DFT results

Formula & Space group & Method & Result & experiment \\
\hline
CaCu2GaAl & P4/nmm & r2SCAN & volume 17.7 Å³/atom & - \\
Se & C2/m & r2SCAN+rVV10 shifted to the HSE06 gap & refractive index at 589 nm (at 30° from c) 4.30; refractive index at 589 nm (along b) 4.13; refractive index at 589 nm (at 33° from a) 3.46 & Se (trigonal, P3121): refractive index 3 (single crystal, at 589 nm, in the basal plane) \\
Sn$_{4}$SbTe$_{7}$ & P$\bar{3}$m1 & r2SCAN+rVV10 & elastic constant (C11) 63.6 GPa; elastic constant (C12) 24.7 GPa; elastic constant (C13) 24.5 GPa; elastic constant (C33) 37.7 GPa; elastic constant (C44) 5.0 GPa; elastic constant (C14) 3.1 GPa & - \\
KSb$_{2}$Cl$_{7}$ & P$\bar{1}$ & r2SCAN+rVV10 shifted to the HSE06 gap & onset of direct absorption at 1 per μm 4.38 eV; calculated onset above band gap 0.10 eV; onset of direct absorption at 10 per μm 4.55 eV; direct absorption at 589 nm 0.00 per μm; efficiency of an ideal solar cell 0.5 μm thick by direct absorption 0.0 % & - \\